Calculated properties

According to r2SCAN+D3(BJ), orthorhombic SnCu2GeO6 (No. 25) has an average distance d_avg from Sn to the 4 nearest atoms of 1.968 angstrom. At the PBEsol level, Li8SnGeO8 (Amm2) shows an average distance d_avg from Sn to the 4 nearest atoms of 1.967 angstrom. According to r2SCAN, monoclinic SnRh4Y2Mg2Si3 (No. 8) has an average distance d_avg from Sn to the 4 nearest atoms of 2.687 angstrom and an average distance d_avg from Si to the 4 nearest atoms of 2.467 angstrom. According to r2SCAN, monoclinic PbSnCd2As2Sb2 (No. 5) has an average distance d_avg from Sn to the 4 nearest atoms of 2.735 angstrom and an average distance d_avg from Pb to the 4 nearest atoms of 2.828 angstrom. At the r2SCAN level, monoclinic SnSiO4 (No. 7) shows an average distance d_avg from Sn to the 4 nearest atoms of 1.946 angstrom. According to r2SCAN, orthorhombic Zn2SnTiHf2N2 (No. 38) has an average distance d_avg from Sn to the 4 nearest atoms of 2.460 angstrom. At the r2SCAN level, Sr4SnSiO8 (F222) shows an average distance d_avg from Sn to the 4 nearest atoms of 1.949 angstrom. At the r2SCAN level, orthorhombic PbSnZn4Te8 (No. 38) shows an average distance d_avg from Sn to the 4 nearest atoms of 2.791 angstrom. According to HSE06, Zn4Sn3SiP8 (C2) has an average distance d_avg from Sn to the 4 nearest atoms of 2.499 angstrom and an average distance d_avg from Si to the 4 nearest atoms of 2.284 angstrom. At the HSE06 level, monoclinic SnHfSr2Ba2S8 (No. 6) shows an average distance d_avg from Sn to the 4 nearest atoms of 2.374 angstrom and an average distance d_avg from Hf to the 4 nearest atoms of 2.361 angstrom. At the r2SCAN level, Ni2ZnSn3Pb (Cm) shows an average distance d_avg from Sn to the 4 nearest atoms of 2.700 angstrom and an average distance d_avg from Pb to the 4 nearest atoms of 2.774 angstrom. According to PBEsol, monoclinic SnPbLi2S2Se2 (No. 3) has an average distance d_avg from Sn to the 4 nearest atoms of 2.467 angstrom.